First-principles data

## rhombohedral YBaS$_2$ (R-3m)
DFT (r2SCAN) results
total magnetic moment per atom: 0.00 Bohr magnetons per atom

## tetragonal Pt$_2$EuSi$_2$ (P4/nmm)
DFT (r2SCAN) results
total magnetic moment per atom: 0.00 Bohr magnetons per atom